According to r2SCAN+rVV10, the reaction O-Zr(C5H5)(NMe2)2* + H2 → O-ZrH(C5H5)(NMe2)* + HNMe2 (co-reactant's ligand exchange; following O-H* + ZrCp(NMe2)3 → O-Zr(C5H5)(NMe2)2* + HNMe2; the grafted Zr is bonded to one O of the surface) on (101) surface of α-cristobalite SiO2 with 4.9 Q³ silanols per nm² (1.63 nm² cell) (remark: this method missed its lab check on barriers) has an energy barrier relative to the adsorbed reactants of 0.99 eV and a saddle-point energy relative to the reactant asymptote of 0.90 eV.
At the r²SCAN level, lithium substituting for magnesium neighboring fluorine substituting for oxygen in MgO (charge 0, atom: Li with 5 O at 2.00 to 2.16 Å and 1 F at 2.34 Å, part of the defect) shows a Li Bader charge q (ground state) of 0.86 e.
According to PBEsol ΔSCF on r2SCAN+rVV10 geometries, a surface Al atom (bonded to 3 N, and to O of the adsorbate; 1.7 Å below the adsorbate-free surface's top heavy atom) beside intact adsorbed MeOH on AlN(0001) with 75% F coverage relative to the top-layer Al sites (coverage 1.00 per nm²) (remark: its lab check passed, but had no case like this; the slab has an unscreened polarization field; the slab's own field lowers the top's lines by roughly 0.55 eV against the substrate's; a bond of the surface opens) has a ΔBE(Al 2p3/2) vs. the substrate peak of 0.32 eV.
At the r²SCAN level, a Ga atom (bonded to 4 O; to 5 O without the defect; 2.20 Å from the defect) at an O vacancy (charge +2; the missing O was bonded to 3 Ga; nearest metals Ga at 1.9 Å, Ga at 2.2 Å, Ga at 2.9 Å, Ga at 3.0 Å and Ga at 3.2 Å) in non-crystalline Ga2O3 (remark: not checked against measurements; a learned potential made the glass; includes a lasting rearrangement of the glass; without the cell's charged background, about 0.2 eV higher per unit of positive charge; with the core hole its sign may differ) shows a Ga 1s BE shift (initial state only) vs. mean Ga BE of the defect-free film of 0.68 eV and an initial-state Ga 1s core-level binding energy shift relative to the same atom in the defect-free structure of 0.49 eV.
At the r²SCAN level, C on Al's site next to a vacancy of O in α-Al2O3 (R-3c) (net spin 0 μB at charge +1 and 1 μB at charge 0, in a metastable form at charge 0) (remark: one charge is never the lowest (negative U); such values missed their lab check) shows a relaxation energy in charge state +1, from the equilibrium geometry of charge state 0 of 1.61 eV, a Huang–Rhys factor in charge state +1, starting from the geometry of charge state 0 of 20, an effective mode energy in charge state +1, one-dimensional +1/0 configuration coordinate of 77 meV, a relaxation energy in charge state 0, from the equilibrium geometry of charge state +1 of 1.57 eV, a Huang–Rhys factor in charge state 0, starting from the geometry of charge state +1 of 21 and an effective mode energy in charge state 0, one-dimensional +1/0 configuration coordinate of 66 meV.
According to r²SCAN, an O atom (neighbours Ga at 1.89 Å (which has 4 O), Zn at 1.96 Å (4 O), Zn at 2.07 Å (4 O), In at 2.38 Å (3 O); 3.18 Å from the defect) at an O vacancy (charge 0; the missing O was bonded to 2 In and 2 Zn; nearest metals In at 1.6 Å, Zn at 1.8 Å, In at 2.3 Å, Zn at 2.5 Å and Zn at 3.4 Å) in non-crystalline In–Ga–Zn oxide with [In]:[Ga]:[Zn] = 2:1:3 (remark: such values missed their lab check; a learned potential made the glass; the sign means little, as η is near 1) has a NQCC C_Q for ¹⁷O of 1.76 MHz and an electric-field-gradient (EFG) asymmetry η of 0.98.
At the r²SCAN level, an N DB (two Si backbonds) + F near the Si3N4/Si(001) interface (4.1 Å into the amorphous Si3N4 from interface 2) (remark: one site in one model; the site was built around H, so may be tight; a lower structure may be missing; not checked against measurements) shows an E_b (>0 bound) vs. interstitial F at 4.5 Å in a-Si3N4, E_F = E_VBM(Si) of -1.96 eV, a F dissociation energy to an interstitial site 4.5 Å into a-Si3N4, E_F at the silicon midgap (positive if bound) of -2.71 eV and a F binding energy (positive if bound) relative to interstitial F 4.5 Å into amorphous Si3N4, Fermi level at the CBM of Si of -3.47 eV.
According to GGA-PBEsol, the band of the wag of NH2 bonded to two Mo (one mode per cell) at the reacting site before the step NH2* → NH* + H* (earlier: NH2 is adsorbed alone) on bare Mo(110) (1.1 nm² cell) (remark: such values missed their lab check in r2SCAN+rVV10) has an ω_harm of 676 1/cm.